BaSiF6 (space group F-43m), (331) surface by r2SCAN => γ_surf 0.38 J/m^2
Cu4Pd15Sc (space group P4/mmm, no. 123) by revTPSS => D_calc 11.14 g cm⁻³, density of states at the Fermi level 1.00 per eV per atom
NbNiB3 (space group Cmcm), compare: mixture by LDA against the same mixture relaxed again => LDA decomposition energy (compound minus competing-phase mixture) 30 meV/atom
AlGd3O6 (space group Cmc2_1, no. 36) by r2SCAN (remark: the magnetic order is undecided) => maximum on-site magnetic moment 6.86 Bohr magnetons, Js 0.00 T, energy by which FM order is favored over the best competing order -4 meV per magnetic atom
Ge6Hf5Sc5 (space group Amm2, no. 38) by r²SCAN+rVV10 => modulus of elasticity in shear 77 GPa, modulus of elasticity 189 GPa
BaY2Se4 (space group Pnma) by HSE06 => calculated smallest valence-to-conduction band separation at the same k-point 2.21 eV
AgLa3S7Si (space group P6_3, no. 173) by HSE06 => calculated bandgap 2.79 eV
(10-10)-oriented Al4Zr5 surface (space group P6_3/mcm, no. 193) by r2SCAN => hydrogen adsorption energy calculated with the r²SCAN functional -1.32 eV